Simulation summary

ordered Cd0.25Zn0.75S (#121)
functional: r2SCAN's harmonic phonons
ΔE_g(ZPR) at fixed lattice constants with r²SCAN phonons: -97 meV
electron–phonon band gap shift at 300 K from r2SCAN phonons, excluding thermal expansion: -172 meV